Compound  Symmetry  Method  Remark  Formation energy from the elements [eV per atom]  observed
Cd4SSeTe2  Pm  PET-OMAD-S (machine-learned potential)  -  -0.47  -
In2GaP2As  Imm2  PET-OMAD-S (machine-learned potential)  -  -0.24  -
BaCaTi2O6  P-6m2  PBE  -  -2.86  -
CoPdSi4  R-3m  r2SCAN  -  -0.29  -
27R-SiC  -  PET-OMat-S (machine-learned potential)  -  -0.26  SiC (cubic, beta, F-43m): formation enthalpy -65.3 kJ/mol (298.15 K)
NaLiBi2O6  R32  SevenNet-0+D3(BJ) (machine-learned potential)  -  -1.24  -
GeSi4C  Imm2  LDA  -  0.30  -
PtPdZn2  Pmmm  r2SCAN  doubtful: it includes the strain energy of another functional's geometry  -0.61  -